DFT results

Calculations on the gas-phase reaction SiCl3(Me-amd) → SiCl3 + Me-amd (Me-amd: N,N'-dimethylacetamidinato) with a collision-limit estimate on ωB97M(2)//PBE0-D3(BJ) (remark: not checked against measurements) yield a log₁₀ of the upper-bound high-pressure-limit rate coefficient in s⁻¹ at 200 °C of -27.5, a log₁₀ of the upper-bound high-pressure-limit rate coefficient in s⁻¹ at 300 °C of -19.1 and a log₁₀ of the upper-bound high-pressure-limit rate coefficient in s⁻¹ at 400 °C of -13.3.
With a collision-limit estimate on ωB97M-V//PBE0-D3(BJ), we obtain for the gas-phase reaction Ru(allyl)2(cod) → Ru(allyl)(cod) + allyl (cod: 1,5-cyclooctadiene) (remark: not checked against measurements; unsure, as CCSD(T) disagrees) a log₁₀ of the upper-bound high-pressure-limit rate coefficient in s⁻¹ at 200 °C of -5.4, a log₁₀ of the upper-bound high-pressure-limit rate coefficient in s⁻¹ at 300 °C of -0.7 and a log₁₀ of the upper-bound high-pressure-limit rate coefficient in s⁻¹ at 400 °C of 2.6.
Calculations on the gas-phase reaction GeCl3(OSiH3) → GeCl3 + OSiH3 with a collision-limit estimate on r2SCAN-D4//PBE0-D3(BJ) (remark: not checked against measurements) yield a log₁₀ of the upper-bound high-pressure-limit rate coefficient in s⁻¹ at 200 °C of -25.0, a log₁₀ of the upper-bound high-pressure-limit rate coefficient in s⁻¹ at 300 °C of -17.4 and a log₁₀ of the upper-bound high-pressure-limit rate coefficient in s⁻¹ at 400 °C of -12.1.
With a collision-limit estimate on r2SCAN-D4//PBE0-D3(BJ), we obtain for the gas-phase reaction ZrCl3(NH2) → ZrCl2(NH2) + Cl (remark: not checked against measurements) a log₁₀ of the upper-bound high-pressure-limit rate coefficient in s⁻¹ at 200 °C of -37.3, a log₁₀ of the upper-bound high-pressure-limit rate coefficient in s⁻¹ at 300 °C of -28.0 and a log₁₀ of the upper-bound high-pressure-limit rate coefficient in s⁻¹ at 400 °C of -21.4.
With a collision-limit estimate on r2SCAN-D4//PBE0-D3(BJ), we obtain for the gas-phase reaction Pt(dmamp)2 → Pt(dmamp) + dmamp (dmamp: 1-dimethylamino-2-methyl-2-propoxo) (remark: not checked against measurements) a log₁₀ of the upper-bound high-pressure-limit rate coefficient in s⁻¹ at 200 °C of -30.4, a log₁₀ of the upper-bound high-pressure-limit rate coefficient in s⁻¹ at 300 °C of -21.0 and a log₁₀ of the upper-bound high-pressure-limit rate coefficient in s⁻¹ at 400 °C of -14.4.
Calculations on the gas-phase reaction [LaPh3]2 → 2 LaPh3 with a collision-limit estimate on ωB97M-V//PBE0-D3(BJ) (remark: not checked against measurements) yield a log₁₀ of the upper-bound high-pressure-limit rate coefficient in s⁻¹ at 200 °C of -9.2, a log₁₀ of the upper-bound high-pressure-limit rate coefficient in s⁻¹ at 300 °C of -3.7 and a log₁₀ of the upper-bound high-pressure-limit rate coefficient in s⁻¹ at 400 °C of 0.2.
With a collision-limit estimate on CCSD(T)//PBE0-D3(BJ), we obtain for the gas-phase reaction NI3 → NI2 + I (remark: not checked against measurements) a log₁₀ of the upper-bound high-pressure-limit rate coefficient in s⁻¹ at 200 °C of 5.7, a log₁₀ of the upper-bound high-pressure-limit rate coefficient in s⁻¹ at 300 °C of 7.6 and a log₁₀ of the upper-bound high-pressure-limit rate coefficient in s⁻¹ at 400 °C of 9.0.
Calculations on the gas-phase reaction GeMe2 → GeMe + Me with a collision-limit estimate on ωB97M-V//PBE0-D3(BJ) (remark: not checked against measurements; a structure keeps a stray imaginary mode) yield a log₁₀ of the upper-bound high-pressure-limit rate coefficient in s⁻¹ at 200 °C of -12.0, a log₁₀ of the upper-bound high-pressure-limit rate coefficient in s⁻¹ at 300 °C of -6.8 and a log₁₀ of the upper-bound high-pressure-limit rate coefficient in s⁻¹ at 400 °C of -3.2.
Calculations on the gas-phase reaction MnF → Mn + F with a collision-limit estimate on ωB97M(2)//PBE0-D3(BJ) (remark: not checked against measurements) yield a log₁₀ of the upper-bound high-pressure-limit rate coefficient in s⁻¹ at 200 °C of -34.9, a log₁₀ of the upper-bound high-pressure-limit rate coefficient in s⁻¹ at 300 °C of -26.2 and a log₁₀ of the upper-bound high-pressure-limit rate coefficient in s⁻¹ at 400 °C of -20.1.
With a collision-limit estimate on PBE0-D3(BJ), we obtain for the gas-phase reaction InH3(OMe2) → InH3 + Me2O (remark: not checked against measurements) a log₁₀ of the upper-bound high-pressure-limit rate coefficient in s⁻¹ at 200 °C of 10.5, a log₁₀ of the upper-bound high-pressure-limit rate coefficient in s⁻¹ at 300 °C of 11.5 and a log₁₀ of the upper-bound high-pressure-limit rate coefficient in s⁻¹ at 400 °C of 12.2.
Calculations on the gas-phase reaction VH4 → VH3 + H with a collision-limit estimate on r2SCAN-D4//PBE0-D3(BJ) (remark: not checked against measurements) yield a log₁₀ of the upper-bound high-pressure-limit rate coefficient in s⁻¹ at 200 °C of -3.3, a log₁₀ of the upper-bound high-pressure-limit rate coefficient in s⁻¹ at 300 °C of 0.1 and a log₁₀ of the upper-bound high-pressure-limit rate coefficient in s⁻¹ at 400 °C of 2.5.
Calculations on the gas-phase reaction Rh(iPr-amd)(CO)2 → Rh(CO)2 + iPr-amd (iPr-amd: N,N'-diisopropylacetamidinato) with a collision-limit estimate on r2SCAN-D4//PBE0-D3(BJ) (remark: not checked against measurements) yield a log₁₀ of the upper-bound high-pressure-limit rate coefficient in s⁻¹ at 200 °C of -21.3, a log₁₀ of the upper-bound high-pressure-limit rate coefficient in s⁻¹ at 300 °C of -13.8 and a log₁₀ of the upper-bound high-pressure-limit rate coefficient in s⁻¹ at 400 °C of -8.6.
With a collision-limit estimate on PBE0-D3(BJ), we obtain for the gas-phase reaction Zr(NMe2)(OH)3 → Zr(OH)3 + NMe2 (remark: not checked against measurements) a log₁₀ of the upper-bound high-pressure-limit rate coefficient in s⁻¹ at 200 °C of -18.9, a log₁₀ of the upper-bound high-pressure-limit rate coefficient in s⁻¹ at 300 °C of -12.4 and a log₁₀ of the upper-bound high-pressure-limit rate coefficient in s⁻¹ at 400 °C of -7.8.
With a collision-limit estimate on ωB97M(2)//PBE0-D3(BJ), we obtain for the gas-phase reaction [Mo(OH)5]2 → 2 Mo(OH)5 (remark: not checked against measurements; a ground state's spin is unsure) a log₁₀ of the upper-bound high-pressure-limit rate coefficient in s⁻¹ at 200 °C of 11.1 and a log₁₀ of the upper-bound high-pressure-limit rate coefficient in s⁻¹ at 300 °C of 12.8.
Calculations on the gas-phase reaction WOF4 → WF4 + O with a collision-limit estimate on ωB97M-V//PBE0-D3(BJ) (remark: not checked against measurements) yield a log₁₀ of the upper-bound high-pressure-limit rate coefficient in s⁻¹ at 200 °C of -55.6, a log₁₀ of the upper-bound high-pressure-limit rate coefficient in s⁻¹ at 300 °C of -42.8 and a log₁₀ of the upper-bound high-pressure-limit rate coefficient in s⁻¹ at 400 °C of -33.8.
Calculations on the gas-phase reaction [ZnCl(OEt)]2 → 2 ZnCl(OEt) with a collision-limit estimate on PBE0-D3(BJ) (remark: not checked against measurements) yield a log₁₀ of the upper-bound high-pressure-limit rate coefficient in s⁻¹ at 200 °C of -0.6, a log₁₀ of the upper-bound high-pressure-limit rate coefficient in s⁻¹ at 300 °C of 2.9 and a log₁₀ of the upper-bound high-pressure-limit rate coefficient in s⁻¹ at 400 °C of 5.4.